DFT results

formula  symmetry  case  theory  remark  result
Y4AsBiSb2  Cmmm, No. 65  biaxially strained by -3.6% in the (001) plane  DFT-PBEsol  -  lowest optical phonon at the zone centre (negative if imaginary) 63.30 cm⁻¹
HfIr  Pmma, No. 51  -  hybrid DFT (HSE06)  -  lowest optical phonon at the zone centre (negative if imaginary) 55.61 cm⁻¹
Li4OBr2  I4/mmm  +1.5% uniaxial strain along [110]  PET-MAD-S 1.6 (machine-learned potential)  -  lowest optical phonon at the zone centre (negative if imaginary) 84.66 cm⁻¹
SrCaMgBiSb  Cmc21, No. 36  -  DFT-PBEsol  -  lowest optical phonon at the zone centre (negative if imaginary) 46.11 cm⁻¹; mean lattice thermal conductivity at 300 K 1.522 W/(m K); mean lattice thermal conductivity at 300 K with a single isotope of each element 1.538 W/(m K)
CaGe4O9  C2  -  MACE-MPA-0 (machine-learned potential)  -  lowest optical phonon at the zone centre (negative if imaginary) 100.0 cm⁻¹
Pt3PdSi2  C222, No. 21  -  HSE12s  -  lowest optical phonon at the zone centre (negative if imaginary) 86.53 cm⁻¹
Ca4SeTe3  R3m, No. 160  -  PET-OMat-S (machine-learned potential)  -  lowest optical phonon at the zone centre (negative if imaginary) 13.90 cm⁻¹
LaMg6In2  P4/mmm, No. 123  keeping the SrMg6In2 lattice  DFT-PBEsol  -  lowest optical phonon at the zone centre (negative if imaginary) 55.62 cm⁻¹
YO2  Immm  -  DFT-PBEsol  -  lowest optical phonon at the zone centre (negative if imaginary) 80.87 cm⁻¹
BeMgSn2As4  I-42m, No. 121  -  PET-OMAD-S (machine-learned potential)  -  lowest optical phonon at the zone centre (negative if imaginary) 63.06 cm⁻¹
WMo3S8  P-6m2, No. 187  +3.38% shear, axes [1-100] and [0001]  PET-OMAD-S+D3(BJ) (machine-learned potential)  -  lowest optical phonon at the zone centre (negative if imaginary) 12.72 cm⁻¹
CaIrPtSi2  I-4m2, No. 119  -  DFT-PBEsol  -  lowest optical phonon at the zone centre (negative if imaginary) 105.7 cm⁻¹
CsCuC2  P42/mmc, No. 131  -  DFT-PBEsol  doubtful: two programs disagree under PBEsol  lowest optical phonon at the zone centre (negative if imaginary) 28.47 cm⁻¹
TiPd2  I4/mmm  -2% uniaxial strain along [001]  hybrid DFT (HSE06)  -  lowest optical phonon at the zone centre (negative if imaginary) 142.4 cm⁻¹
Zr3SiO8  I-42m  -  DFT (r2SCAN)  -  lowest optical phonon at the zone centre (negative if imaginary) 131.2 cm⁻¹
GaAlBSb3  Imm2, No. 44  -  DFT-PBEsol  -  lowest optical phonon at the zone centre (negative if imaginary) 50.09 cm⁻¹
Fr2RbH3  I4/mmm, No. 139  -  PET-MAD-S 1.6 (machine-learned potential)  -  lowest optical phonon at the zone centre (negative if imaginary) 28.69 cm⁻¹
VNO2F6  Cmmm, No. 65  at 1 GPa  optPBE-vdW  -  lowest optical phonon at the zone centre (negative if imaginary) 30.23 cm⁻¹
In4GaAs4Sb  I-4m2, No. 119  +1.5% biaxial strain in (001), no Poisson relaxation  DFT (r2SCAN)  -  lowest optical phonon at the zone centre (negative if imaginary) 39.03 cm⁻¹
spinel Zn2SnO4  -  -  MACE-MPA-0 (machine-learned potential)  -  lowest optical phonon at the zone centre (negative if imaginary) 101.2 cm⁻¹
ZrZnNi4  F-43m, No. 216  at 2.5 GPa  DFT-PBEsol  -  lowest optical phonon at the zone centre (negative if imaginary) 91.14 cm⁻¹
Sc2Mn2Ni3Rh  Fmmm, No. 69  -  DFT-PBEsol  -  lowest optical phonon at the zone centre (negative if imaginary) 50.41 cm⁻¹
Ni2GeS4  I-42m  -  DFT-PBEsol  -  lowest optical phonon at the zone centre (negative if imaginary) 84.29 cm⁻¹
Zn2Hg4Se5Te  P3m1  -  DFT (r2SCAN)  -  lowest optical phonon at the zone centre (negative if imaginary) 16.34 cm⁻¹